AgCuGeHgTe$_{4}$ (I-4), F interstitial (F$_{i}$); a hydrogen-like model (on r2SCAN's band mass) (remark: a hydrogen-like estimate); defect's acceptor level, above the valence-band top: 0.05 eV; defect's deepest level, from the nearer band edge: 0.05 eV
Fe4AlGe (P3m1), no spin; r2SCAN; volume: 11.0 Å³/atom
ordered Hg$_{0.2}$Cd$_{0.8}$O (I4/m); r2SCAN; energy of the cheapest swap of two unlike atoms: 0.03 eV
Zr3Sn4Sb2 (C2), (001) surface; r2SCAN; adsorption energy of F by r2SCAN: -1.996 eV
ordered Rb$_{1.5}$Na$_{0.5}$WO$_{4}$ (P-3m1); G0W0@r2SCAN (with r2SCAN's spin-orbit coupling added); computed least direct gap by G0W0 with spin-orbit coupling: 7.73 eV; computed excess of the least direct gap over the band gap by G0W0 with spin-orbit coupling: 0.01 eV
CsPrSe2 (R-3m), interstitial Cu; a hydrogen-like model (on r2SCAN+rVV10's band mass) (remark: a hydrogen-like estimate; 4f levels left out); defect's donor level by HSE06, below the conduction-band bottom: 0.04 eV; defect's deepest level by HSE06, from the nearer band edge: 0.04 eV
ordered Hf$_{0.5}$Zr$_{1.5}$N (P-3m1); r2SCAN (remark: the magnetic order is undecided); largest atomic moment: 0.06 μB; magnetisation: 0.09 T; size of the spin polarisation at Fermi level: 20 %
C$_{2}$O$_{6}$Sn (Pa-3); r2SCAN+rVV10; computed band gap: 4.82 eV
ordered Hg$_{0.2}$Cd$_{0.8}$Te (I-4); r2SCAN; electronic permittivity by r2SCAN: 8.41
silver zinc indium sulfide (AgZn$_{2}$InS$_{4}$) (I-42m); G0W0@r2SCAN (with r2SCAN's spin-orbit coupling added); computed excess of the least direct gap over the band gap by G0W0 with spin-orbit coupling: 0.00 eV
chalcopyrite BeP$_{2}$Sn, Ag-on-Sn substitution (Ag$_{Sn}$); the study of a defect (r2SCAN, against HSE06's band edges); defect's formation energy in mid-gap, under the growth that favours it: 2.48 eV
ordered ZnGe$_{0.5}$Si$_{0.5}$P$_{2}$ (I-4), start: r²SCAN; GW (G0W0@r2SCAN); computed band gap: 2.05 eV
ThCu$_{4}$Ag intermetallic (F-43m); r2SCAN; shear modulus: 45 GPa; Young's modulus: 121 GPa
Mn3V2Si3O12 (Ia-3d), neutral O vacancy; r2SCAN+U; change of the net moment by a vacancy: 0.00 μB
scandium hafnium nitride (Sc$_{2}$Hf$_{3}$N$_{4}$) (C2/m); r2SCAN; formation energy: -1.82 eV/atom
lanthanum gold antimonide (LaAuSb$_{2}$) (P4/nmm), (101) surface; r2SCAN+rVV10; surface energy: 0.89 J/m2
zirconium nitride (Zr$_{15}$N$_{16}$) (P-1); PBEsol; shear modulus: 158 GPa; Young's modulus: 392 GPa
Cu$_{11}$Al$_{9}$ intermetallic (P2/m); r2SCAN; net magnetic moment: 0.00 μB/atom
PrFe4B4 (P42/n); r2SCAN (remark: 4f moments left out); net magnetic moment: 0.00 μB/atom
thorium tantalum germanide (ThTaGe$_{2}$) (Pnma), (011) surface; r2SCAN+rVV10; surface energy: 1.64 J/m2
La$_{6}$Ir$_{2}$Cu intermetallic (P-31m); PBEsol; formation energy: -0.29 eV/atom
AsO$_{3}$Pr (P2$_{1}$/m), (11-1) surface; r2SCAN (remark: 4f levels left out); ionization energy: 5.74 eV
CuGeLa$_{3}$Se$_{7}$ (P6$_{3}$), (10-12) surface; r2SCAN (remark: may be polar); surface energy: 0.60 J/m2
ordered Mg$_{0.5}$Cd$_{0.5}$Po (R3m), (11-20) surface; r2SCAN (remark: on (11−20), C next to Cd, H to Po); energy of CH4's fragments side by side in r2SCAN: 1.97 eV